* TaMoCo4Al2 [P4/mmm], -0.75% biaxial strain in the (001) plane: MGGAC density of states within about 0.2 eV of the Fermi energy 0.277 states/eV per atom, spin polarisation in the vicinity of the Fermi level 94.47 %, maximum spin magnetic moment on a single atom 1.301 Bohr magnetons
* Cs2Hg2Br2I3Cl [Pm], +1.6% uniaxial strain along [001], other dimensions held: DFT (PBEsol) calculated minimum direct energy gap 2.071 eV
* BaAg2AlTe4 [I-42m], on the lattice of BaAg2AlSe4: r2SCAN meta-GGA avg. NN distance r_NN 2.626 angstrom, mean bond length between the Te site and its 3 nearest neighbours 2.597 angstrom
* MnAl2HfO6 [R3]: HSE06 hybrid DFT (remark: not the ground state) formation energy from the elements -3.0 eV atom⁻¹
* RbGaBr6 [P1]: HSE06@PBE calculated minimum direct energy gap 3.437 eV
* NbMo2Pt2Al4 [C222], 4 GPa: DFT (PBEsol) average volume per atom 15 Å³ per atom
* C14H24Sn2 [C2/m]: PET-OMAD-S+D3(BJ) (machine-learned potential) average volume per atom 10 Å³ per atom
* ordered Mg0.25Zn0.75S [P3m1]: DFT (PBEsol) static relative permittivity 8